monoclinic LuTe$_2$ [C2/m]
functional: hybrid DFT (HSE06)
calculated energy band gap: 1.47 eV

rhombohedral IrScS$_3$ [R$\bar{3}$m]
functional: r²SCAN+rVV10
calculated E$_g$ (direct): 1.32 eV

triclinic V$_3$CrO$_7$ [P$\bar{1}$]
functional: r²SCAN+U
volume per atom: 10.0 A^3/atom

tetragonal InZnTe [I4/mmm]
functional: r²SCAN+rVV10
volume per atom: 28.9 A^3/atom

monoclinic In$_3$La$_2$N$_5$ [Cm]
functional: DFT (r2SCAN)
mass per unit volume: 6.59 g cm⁻³
E$_{compound}$ − E$_{competing}$ phases: 99 meV atom⁻¹
cohesive energy per atom: 4.47 eV per atom

orthorhombic IrScSi [Pnma]
functional: DFT (r2SCAN)
mass per unit volume: 9.23 g cm⁻³
E$_{compound}$ − E$_{competing}$ phases: -116 meV atom⁻¹
cohesive energy per atom: 6.51 eV per atom
DOS at E$_F$: 0.26 per eV per atom

tetragonal CuNiV$_2$ [P4/nmm]
functional: DFT (r2SCAN)
net magnetization: 0.00 Bohr magnetons per atom

ZnInHfN3 [Cmc21]
functional: DFT (r2SCAN)
ΔH$_f$: -0.73 eV per atom

tetragonal LaSr$_2$Si [I4/mmm]
functional: DFT (r2SCAN)
volume per atom: 38.8 A^3/atom

CuMg3SbF5 [Pmn21]
functional: r²SCAN+rVV10
mass per unit volume: 4.51 g cm⁻³
E$_{compound}$ − E$_{competing}$ phases: 76 meV atom⁻¹
cohesive energy per atom: 4.56 eV per atom
DOS at E$_F$: 0.04 per eV per atom

Mn₂TmSi₂C [P4/mmm]
functional: DFT (r2SCAN)
mass per unit volume: 7.14 g cm⁻³
E$_{compound}$ − E$_{competing}$ phases: 83 meV atom⁻¹
DOS at E$_F$: 0.33 per eV per atom

orthorhombic VNbO$_5$ [Pnma], gap: HSE06, wavelength: 589, thickness: 500
functional: an independent-particle absorption spectrum (r²SCAN, shifted to HSE06's gap)
calculated absorption onset offset E$_{onset}$ − E$_g$: 0.40 eV
n(589 nm): 2.23
optical anisotropy Δn (589 nm): 0.025

orthorhombic Ru$_2$HfTe$_6$ [Pbca]
functional: r²SCAN+rVV10
mass per unit volume: 8.70 g cm⁻³
E$_{compound}$ − E$_{competing}$ phases: 202 meV atom⁻¹
cohesive energy per atom: 4.30 eV per atom
DOS at E$_F$: 0.11 per eV per atom

monoclinic CuHgSe$_2$O$_6$ [P2$_1$/c]
functional: DFT (r2SCAN)
net magnetization: 0.00 Bohr magnetons per atom

trigonal HgTeS$_3$ [P3$_1$]
functional: DFT (r2SCAN)
volume per atom: 26.7 A^3/atom

tetragonal U$_2$BaO$_6$ [P4/mmm]
functional: r²SCAN+U
net magnetization: 0.00 Bohr magnetons per atom

MnFeO3 [P-1], element: Fe
functional: PBEsol+U+V (U and V by linear response)
maximum atomic moment m$_{max}$ within PBEsol+U+V: 3.84 μ_B

tetragonal Ga$_4$Cr$_2$Lu [I4/mmm]
functional: DFT (r2SCAN)
volume per atom: 16.3 A^3/atom

cubic PdRhCo$_6$ [Fm$\bar{3}$m]
functional: DFT (r2SCAN)
bulk modulus K: 201 GPa

trigonal TiZr$_2$C$_3$ [P$\bar{3}$m1]
functional: DFT (r2SCAN)
net magnetization: 0.00 Bohr magnetons per atom

monoclinic MoVC [P2$_1$/c]
functional: DFT (r2SCAN)
mass per unit volume: 7.57 g cm⁻³
E$_{compound}$ − E$_{competing}$ phases: 61 meV atom⁻¹
cohesive energy per atom: 6.34 eV per atom
DOS at E$_F$: 0.57 per eV per atom

tetragonal molybdenum nickel boride, (310) slab, no spin
functional: DFT (r2SCAN)
work function Φ: 4.51 eV

MgTa2N4 [Pnma]
functional: DFT (r2SCAN)
mass per unit volume: 9.39 g cm⁻³
E$_{compound}$ − E$_{competing}$ phases: 131 meV atom⁻¹
cohesive energy per atom: 6.42 eV per atom

tetragonal CoMn$_4$SiB$_2$ [I4/mcm]
functional: DFT (r2SCAN)
bulk modulus K: 154 GPa